First-principles data

Calculations on Br$_{8}$MgNa$_{6}$ [No. 225] with r2SCAN + spin-orbit coupling yield a valence spin splitting of 0.00 meV, a valence spin splitting coefficient α of 0.00 eV Å, a conduction spin splitting of 0.00 meV and a conduction spin splitting coefficient α of 0.00 eV Å.
Calculations on C$_{4}$H$_{7}$KO$_{6}$ [No. 9] with r2SCAN + spin-orbit coupling yield a valence spin splitting of 2 meV and a conduction spin splitting of 0.00 meV.
With r2SCAN + spin-orbit coupling, we obtain for rhombohedral NH4YbCl3 [R3] a valence spin splitting of 58 meV, a conduction spin splitting of 0.00 meV and a conduction spin splitting coefficient α of 0.12 eV Å.
Calculations on monoclinic ThIBr3 [C2/m] with r2SCAN + spin-orbit coupling yield a valence spin splitting of 0.00 meV, a valence spin splitting coefficient α of 0.00 eV Å, a conduction spin splitting of 0.00 meV and a conduction spin splitting coefficient α of 0.00 eV Å.
With r2SCAN + spin-orbit coupling, we obtain for Ac$_{2}$F$_{2}$STe [No. 164] a valence spin splitting of 0.00 meV, a valence spin splitting coefficient α of 0.00 eV Å, a conduction spin splitting of 0.00 meV and a conduction spin splitting coefficient α of 0.00 eV Å.
With r2SCAN + spin-orbit coupling, we obtain for CaGa$_{2}$I$_{6}$ [No. 146] a valence spin splitting of 43 meV, a valence spin splitting coefficient α of 0.25 eV Å and a conduction spin splitting of 36 meV.
With r2SCAN + spin-orbit coupling, we obtain for Cl$_{2}$CsF$_{2}$In [No. 123] a valence spin splitting of 0.00 meV, a valence spin splitting coefficient α of 0.00 eV Å, a conduction spin splitting of 0.00 meV and a conduction spin splitting coefficient α of 0.00 eV Å.
Calculations on C16H17ClN2O3 [P-1] with r2SCAN + spin-orbit coupling yield a valence spin splitting of 0.00 meV, a valence spin splitting coefficient α of 0.00 eV Å, a conduction spin splitting of 0.00 meV and a conduction spin splitting coefficient α of 0.00 eV Å.
With r2SCAN + spin-orbit coupling, we obtain for Cu$_{8}$Se$_{6}$Si [No. 31] a valence spin splitting of 0.00 meV, a valence spin splitting coefficient α of 0.19 eV Å, a conduction spin splitting of 0.00 meV and a conduction spin splitting coefficient α of 0.10 eV Å.
Calculations on SnF4 [Cmmm] with r2SCAN + spin-orbit coupling yield a valence spin splitting of 0.00 meV, a valence spin splitting coefficient α of 0.00 eV Å, a conduction spin splitting of 0.00 meV and a conduction spin splitting coefficient α of 0.00 eV Å.
Calculations on SrZr(PO4)2 [P-3m1] with r2SCAN + spin-orbit coupling yield a valence spin splitting of 0.00 meV, a valence spin splitting coefficient α of 0.00 eV Å, a conduction spin splitting of 0.00 meV and a conduction spin splitting coefficient α of 0.00 eV Å.
With r2SCAN + spin-orbit coupling, we obtain for AsS$_{4}$SrTl [No. 11] a valence spin splitting of 0.00 meV, a valence spin splitting coefficient α of 0.00 eV Å, a conduction spin splitting of 0.00 meV and a conduction spin splitting coefficient α of 0.00 eV Å.
Calculations on H$_{2}$O$_{5}$Pa$_{2}$ [No. 65] with r2SCAN + spin-orbit coupling yield a valence spin splitting of 0.00 meV, a valence spin splitting coefficient α of 0.00 eV Å, a conduction spin splitting of 0.00 meV and a conduction spin splitting coefficient α of 0.00 eV Å.
With r2SCAN + spin-orbit coupling, we obtain for LuTe$_{2}$Tl [No. 166] a valence spin splitting of 0.00 meV, a valence spin splitting coefficient α of 0.00 eV Å, a conduction spin splitting of 0.00 meV and a conduction spin splitting coefficient α of 0.00 eV Å.
With r2SCAN + spin-orbit coupling, we obtain for C$_{4}$H$_{16}$B$_{5}$NO$_{11}$ [No. 1] a valence spin splitting of 0.00 meV and a conduction spin splitting of 0.00 meV.
With r2SCAN + spin-orbit coupling, we obtain for Li2La2O2TeSe [P4mm] a valence spin splitting of 0.00 meV, a conduction spin splitting of 0.00 meV and a conduction spin splitting coefficient α of 0.10 eV Å.
With r2SCAN + spin-orbit coupling, we obtain for CaZrO3 [Pbam] a valence spin splitting of 0.00 meV, a valence spin splitting coefficient α of 0.00 eV Å, a conduction spin splitting of 0.00 meV and a conduction spin splitting coefficient α of 0.00 eV Å.
With r2SCAN + spin-orbit coupling, we obtain for C$_{14}$H$_{4}$Cl$_{2}$N$_{2}$O$_{6}$ [No. 14] a valence spin splitting of 0.00 meV, a valence spin splitting coefficient α of 0.00 eV Å, a conduction spin splitting of 0.00 meV and a conduction spin splitting coefficient α of 0.00 eV Å.
With r2SCAN + spin-orbit coupling, we obtain for ZnIBr2 [P1] a valence spin splitting of 5 meV, a valence spin splitting coefficient α of 0.09 eV Å, a conduction spin splitting of 0.00 meV and a conduction spin splitting coefficient α of 0.05 eV Å.
With r2SCAN + spin-orbit coupling, we obtain for AsMgO$_{6}$Sb [No. 163] a valence spin splitting of 0.00 meV, a valence spin splitting coefficient α of 0.00 eV Å, a conduction spin splitting of 0.00 meV and a conduction spin splitting coefficient α of 0.00 eV Å.
With r2SCAN + spin-orbit coupling, we obtain for LaO$_{9}$Ta$_{3}$ [No. 11] a valence spin splitting of 0.00 meV, a valence spin splitting coefficient α of 0.00 eV Å, a conduction spin splitting of 0.00 meV and a conduction spin splitting coefficient α of 0.00 eV Å.
Calculations on BaCN2 [R-3c] with r2SCAN + spin-orbit coupling yield a valence spin splitting of 0.00 meV, a valence spin splitting coefficient α of 0.00 eV Å, a conduction spin splitting of 0.00 meV and a conduction spin splitting coefficient α of 0.00 eV Å.
With r2SCAN + spin-orbit coupling, we obtain for Ag$_{3}$GeP$_{7}$ [No. 11] a valence spin splitting of 0.00 meV, a valence spin splitting coefficient α of 0.00 eV Å, a conduction spin splitting of 0.00 meV and a conduction spin splitting coefficient α of 0.00 eV Å.
Calculations on C8H6FNO [P21] with r2SCAN + spin-orbit coupling yield a valence spin splitting of 0.00 meV and a conduction spin splitting of 0.00 meV.
Calculations on CaCd2ZnO4 [P2/m] with r2SCAN + spin-orbit coupling yield a valence spin splitting of 0.00 meV, a valence spin splitting coefficient α of 0.00 eV Å, a conduction spin splitting of 0.00 meV and a conduction spin splitting coefficient α of 0.00 eV Å.
With r2SCAN + spin-orbit coupling, we obtain for C3H3O2N4I [P-1] a valence spin splitting of 0.00 meV, a valence spin splitting coefficient α of 0.00 eV Å, a conduction spin splitting of 0.00 meV and a conduction spin splitting coefficient α of 0.00 eV Å.
With r2SCAN + spin-orbit coupling, we obtain for monoclinic CsCuCdO2 [P2/c] a valence spin splitting of 0.00 meV, a valence spin splitting coefficient α of 0.00 eV Å, a conduction spin splitting of 0.00 meV and a conduction spin splitting coefficient α of 0.00 eV Å.
Calculations on As$_{2}$Mg$_{4}$O [No. 139] with r2SCAN + spin-orbit coupling yield a valence spin splitting of 0.00 meV, a valence spin splitting coefficient α of 0.00 eV Å, a conduction spin splitting of 0.00 meV and a conduction spin splitting coefficient α of 0.00 eV Å.
With r2SCAN + spin-orbit coupling, we obtain for 3R-tungsten diselenide a valence spin splitting of 0.00 meV and a conduction spin splitting of 190 meV.
Calculations on O$_{4}$Te$_{3}$Y$_{4}$ [No. 38] with r2SCAN + spin-orbit coupling yield a valence spin splitting of 4 meV, a valence spin splitting coefficient α of 0.13 eV Å, a conduction spin splitting of 0.00 meV and a conduction spin splitting coefficient α of 0.10 eV Å.
With r2SCAN + spin-orbit coupling, we obtain for CdPb$_{4}$Te$_{5}$ [No. 139] a valence spin splitting of 0.00 meV, a valence spin splitting coefficient α of 0.00 eV Å, a conduction spin splitting of 0.00 meV and a conduction spin splitting coefficient α of 0.00 eV Å.
With r2SCAN + spin-orbit coupling, we obtain for PbZrO3 [I4/mcm] a valence spin splitting of 0.00 meV, a valence spin splitting coefficient α of 0.00 eV Å, a conduction spin splitting of 0.00 meV and a conduction spin splitting coefficient α of 0.00 eV Å.